Simulation summary

O2Zr (Ccce, #68), N_O, 25% N doping, -3.6% biaxial strain in the (110) plane
functional: DFT (PBE)
total spin moment per cell: 0.982 Bohr magnetons
max. atomic spin moment ms: 0.526 Bohr magnetons

zinc blende BeSe, neutral H_i, supercell of 54 atoms
functional: revPBE+D3(BJ)
remark: doubtful: the moment doesn't fit the electron count, so bands are partly filled on this k-mesh
total spin moment per cell: 0.752 Bohr magnetons
max. atomic spin moment ms: 0.184 Bohr magnetons

TaMoS3Te (P3m1), V substituting for Ta, 1 in 4
functional: hybrid DFT (HSE06)
total spin moment per cell: 1.843 Bohr magnetons
max. atomic spin moment ms: 1.523 Bohr magnetons

ordered W0.5Mo0.5Te2 (P-6m2, #187), Nb_W, substituted fraction x = 1/4
functional: rev-vdW-DF2
remark: doubtful
total spin moment per cell: 0.289 Bohr magnetons
max. atomic spin moment ms: 0.040 Bohr magnetons